Calculated properties

Q: What does r2SCAN+rVV10 give for the antipolar Pbca phase of HfO₂ with Zn substituted on 9.38% of the cation sites and 4.69% of the O sites vacant for charge compensation (no applied stress, one SQS realization with cell contents Hf₂₉Zn₃O₆₁)?
A: The mean Bader charge of Zn is 1.37 e, the mean Bader charge of Hf is 2.72 e and the mean Bader charge of O is -1.36 e.

Q: What does r2SCAN+rVV10 give for magnesium-doped wurtzite ZnO (50% of cation sites) ((0001) layer biaxially strained by 0%, one Zn₂₄Mg₂₄O₄₈ quasirandom cell, no configurational averaging)?
A: The mean Bader charge of Zn is 1.27 e, the mean Bader charge of Mg is 1.73 e and the mean Bader charge of O is -1.50 e.

Task: estimate the r2SCAN+rVV10 result for wurtzite-phase ZnO in which selenium occupies 4.17% of the anion positions (Zn₄₈O₄₆Se₂ supercell, zero stress).
Answer: mean Bader charge of Zn 1.27 e, mean Bader charge of O -1.29 e and mean Bader charge of Se -0.90 e

Task: estimate the r2SCAN+rVV10 result for sphalerite-type ZnO with Be occupying 8.33% of the cation sublattice (no applied stress, one SQS realization with cell contents Zn₄₄Be₄O₄₈).
Answer: mean Bader charge of Zn 1.28 e, mean Bader charge of Be 1.76 e and mean Bader charge of O -1.32 e